Simulation summary

Ba3Au4Sb4 (No. 71) by r2SCAN+rVV10 → avg. Im ε_inter for λ from 800 to 2500 nm 19
PtAl4B (No. 141) by r²SCAN → volume-specific absorption cross-section σ_abs/V of a small sphere in H₂O (400–700 nm) 9.5 μm²/μm³, volume-specific absorption cross-section σ_abs/V of a small sphere in H₂O (700–1350 nm) 9.9 μm²/μm³
MgMnZn4 (F-43m) by r²SCAN → unscreened plasma frequency 3.71 eV, Fermi velocity vF (rms) 6.06 ×10⁵ m/s, interconnect figure of merit ρλ 23.3 ×10⁻¹⁶ Ω m²
Na4PaPu3S8 (No. 166) by r²SCAN → worst-axis ρ0λ 355 ×10⁻¹⁶ Ω m², spin polarization P of the electric current 100 %
Y8In (No. 139) by r²SCAN → electronic DOS at the Fermi energy 0.84 per eV per atom
La5B2N6 (No. 12) by r²SCAN → Vzz(B) 2.23 ×10²¹ V/m², B-site field-gradient asymmetry parameter 0.08, absolute value of eQV_zz/h at the boron nucleus 2.19 MHz, highest NQR transition frequency for B 1.10 MHz
RbCuZrTeS2 (No. 63) by HSE06 → computed energy band gap 0.37 eV
K3BiBr6 (No. 14) by r2SCAN+rVV10 → average Bader charge of K 0.85 e, average Bader charge of Bi 1.55 e, average Bader charge of Br -0.68 e